Crystal, Space group, Case, Theory, Volume per atom [A^3/atom]
Co₄Ag₃, "R3̄m, rhombohedral", -0.75% uniaxial strain along [11-20], EAM (force field), 13.8